Computed values

Task: estimate the VASP (mBJ) result for GaInSb₂ (ε = −2%).
Answer: spontaneous radiative recombination coefficient B 0.672 10⁻¹⁰ cm³/s, log10 of the direct hole Auger coefficient Cp -25.94 cm⁶/s and min(ΔEΓX, ΔEΓL) 0.247 eV

Q: What does DFT-r2SCAN give for LaCoCu₄ [Cmmm]?
A: The mean atomic volume is 15 Å³/atom.